Calculated properties

C18H32Cl2N12O4Zn (P-1); r2SCAN+rVV10; volume 9.6 Å³ per atom
Au4 Nb1 Zn3 (P4/mmm, #123); r²SCAN; volume 16.1 Å³ per atom